AlSrBa2 (space group P4/mmm) by DFT-r2SCAN → average Bader volume per Ba atom 38.3 Å³, average Bader volume per Sr atom 65.4 Å³, average Bader volume per Al atom 51.4 Å³
C20H14Co (space group P-1) by r2SCAN+rVV10 → average Bader volume per Co atom 10.9 Å³, average Bader volume per C atom 10.8 Å³, average Bader volume per H atom 6.6 Å³
AlCe2Ge6 (space group C2/m) by DFT-r2SCAN → average Bader volume per Ce atom 21.6 Å³, average Bader volume per Al atom 8.9 Å³, average Bader volume per Ge atom 23.4 Å³
Zn12Lu (space group I4/mmm) by DFT-r2SCAN → average Bader volume per Lu atom 15.8 Å³, average Bader volume per Zn atom 14.8 Å³
AgPoBr4 (space group Cccm) by r2SCAN+rVV10 → average Bader volume per Ag atom 19.9 Å³, average Bader volume per Po atom 24.7 Å³, average Bader volume per Br atom 36.0 Å³
C12H17ClN3O6 (space group Fdd2) by r2SCAN+rVV10 → average Bader volume per C atom 8.9 Å³, average Bader volume per H atom 6.0 Å³, average Bader volume per O atom 17.5 Å³, average Bader volume per N atom 10.1 Å³, average Bader volume per Cl atom 5.7 Å³
NpBeBa2Se5 (space group Cmc2_1) by r2SCAN+rVV10 → average Bader volume per Ba atom 26.6 Å³, average Bader volume per Be atom 2.8 Å³, average Bader volume per Np atom 20.3 Å³, average Bader volume per Se atom 35.8 Å³
Mg3Sr4F14 (space group P-62m) by DFT-r2SCAN → average Bader volume per Sr atom 15.8 Å³, average Bader volume per Mg atom 4.7 Å³, average Bader volume per F atom 14.2 Å³